Computed values

Q: What does r2SCAN give for TiNiPd2 (space group P4/mmm, No. 123)?
A: The average volume per atom is 14 Å3/atom.